Computed values

Compound  Space group  System  Theory  Remark  E_form [eV]
In4Pd3Ir  P4/mmm  V(In) (q = 0) defect (next to 6 In and 8 Pd), 32-atom cell, μi = μi(pure element)  PBEsol  -  1.54
titanium(IV) sulfide  I4/m  S(Ti) (q = 0) defect, Ti-rich limit, 36-atom supercell  WC  doubtful: it includes the strain energy of another functional's geometry  7.18
Ba2Pt6BSb  R-3m  neutral Ba interstitial, 30-atom cell, from the pure elements  rev-vdW-DF2  doubtful: it includes the strain energy of another functional's geometry  2.00
BePbZn6S8  Cm  neutral Zn vacancy (site 2 of 6), 32-atom cell, from the pure elements  r2SCAN+rVV10  -  3.50